| Compound | Symmetry | Theory | Result |
|---|---|---|---|
| Nb<sub>2</sub>HfSb | Cmcm | DFT (r2SCAN) | electrons per atom (filled shells, Sb 5p) 3.5; band centre from the Fermi level (filled shells, Sb 5p) -4.19 eV |
| Rh<sub>4</sub>Ru | I4/m | DFT (r2SCAN) | shear modulus 177 GPa; Young's modulus 443 GPa; Poisson ratio 0.25; density 12.5 g/cm³; hydrostatic bulk modulus 294 GPa; universal anisotropy index 0.27 |